{"compound": "SrWF6", "space_group": "P-1", "method": "GW (G0W0 from r2SCAN)", "theoretical least direct gap [eV]": 4.34, "quasiparticle weight at valence top": 0.81, "quasiparticle weight at conduction bottom": 0.81}
{"compound": "Rb2AmO4", "space_group": "I4/mmm", "method": "HSE", "theoretical least direct gap [eV]": 1.97}
{"compound": "NaMgPSO3·9H2O", "space_group": "P2_1", "method": "HSE", "theoretical least direct gap [eV]": 5.68, "theoretical band gap with spin-orbit coupling [eV]": 5.68}
{"compound": "Sr2MgAs2", "space_group": "Cmc2_1", "method": "HSE", "theoretical least direct gap [eV]": 1.89, "theoretical band gap with spin-orbit coupling [eV]": 1.78}
{"compound": "Mg2ScNbO6", "space_group": "R3", "method": "HSE", "theoretical least direct gap [eV]": 5.54, "theoretical band gap with spin-orbit coupling [eV]": 5.35}
{"compound": "C4H14F5N2Sc", "space_group": "Ibam", "method": "HSE", "theoretical least direct gap [eV]": 8.82, "theoretical band gap with spin-orbit coupling [eV]": 8.81}
{"compound": "Y3ReO8", "space_group": "P2_1/c", "method": "r²SCAN", "theoretical least direct gap [eV]": 2.16, "theoretical band gap with spin-orbit coupling [eV]": 2.06}
{"compound": "Sr2BiGaSe5", "space_group": "Cmc21", "method": "r2SCAN+rVV10", "theoretical least direct gap [eV]": 1.54, "theoretical band gap with spin-orbit coupling [eV]": 1.22}
{"compound": "CsKI2", "space_group": "R-3m", "method": "HSE", "theoretical least direct gap [eV]": 4.94, "theoretical band gap with spin-orbit coupling [eV]": 4.60, "theoretical least direct gap with spin-orbit coupling [eV]": 4.60}
{"compound": "LaV3O9", "space_group": "P2_1/m", "method": "GW (G0W0 from r2SCAN)", "theoretical least direct gap [eV]": 4.71, "quasiparticle weight at valence top": 0.73, "quasiparticle weight at conduction bottom": 0.73, "theoretical band gap with spin-orbit coupling [eV]": 4.68, "theoretical least direct gap with spin-orbit coupling [eV]": 4.71}
{"compound": "Na3ScSi2O7", "space_group": "Pnma", "method": "r²SCAN", "theoretical least direct gap [eV]": 4.41}
{"compound": "K2BiSi3O9", "space_group": "R3", "method": "r²SCAN", "theoretical least direct gap [eV]": 1.19, "theoretical band gap with spin-orbit coupling [eV]": 1.13}